DFT results

| compound | symmetry | functional | Debye temperature from elastic wave velocities [K] |
|---|---|---|---|
| Al6P4SbAs | No. 8 | GFN1-xTB (tight binding) | 390.1 |